Li2Nb3O3 [R-3m, no. 166] by r²SCAN => crystallographic density Dx 5.81 g cm⁻³, cohesive energy Ec 5.72 eV atom⁻¹, density of states at the Fermi level 0.347 per eV per atom